vdW-DF-C09 run on monoclinic Ga₅In₃P₈ (Pm) finished: directionally averaged hole effective mass (harmonic mean) = 0.215 m_0
DFT-PBE run on cubic double perovskite BYNO finished: directionally averaged hole effective mass (harmonic mean) = 1.310 m_0
DFT-PBEsol run on Ge2Si (P3m1), +0.75% uniaxial strain along [11-20] (remark: doubtful: the gap is so narrow that the bands may be inverted) finished: directionally averaged hole effective mass (harmonic mean) = 0.082 m_0
DFT (r2SCAN) run on tetragonal Pt₂ThSi₂ (I4/mmm) finished: density of states N(E) averaged over approximately EF ± 0.2 eV = 0.451 states/eV per atom
vdW-DF-C09 run on hexagonal MoSSe (P6̄m2), +3% biaxial strain in the (0001) plane finished: computed minimum vertical band gap = 0.642 eV
rev-vdW-DF2 run on orthorhombic V₃GeN (Cmcm) finished: density of states N(E) averaged over approximately EF ± 0.2 eV = 0.772 states/eV per atom
PBE+D3(BJ) run on orthorhombic ZnSn₃O₄ (Pmm2) finished: average electron effective mass = 0.48 m_0
DFT-PBEsol run on rhombohedral Cd₂SeTe (R3m), +3% biaxial strain in the (0001) plane finished: lattice parameter a = 4.584 Å, cell parameter along the c axis = 21.25 Å, theoretical density = 5.558 g cm⁻³, average nearest-neighbor distance = 2.707 Å, shortest Cd nearest-neighbour distance = 2.643 Å, largest Cd–ligand distance in the first coordination shell = 2.817 Å